Calculated properties

compound, space group, theory, result, observed
B2 CoAl, "Pm-3m, no. 221", r2SCAN, lattice constant a 2.823 Å; density 6.340 g/cm³; mean distance to the nearest neighbour 2.445 Å; mean distance from Al to its 8 nearest neighbours 2.445 Å, "a = 2.86 Å (CsCl type), density 6.14 g/cm³ (B2, from lattice parameters)"
Ga2AlP2As, "I-4m2, no. 119", PBEsol, lowest optical phonon at the zone centre (negative if imaginary) 80.87 cm⁻¹; mean electronic relative permittivity 10.59; long-wavelength refractive index (mean over directions) 3.255, -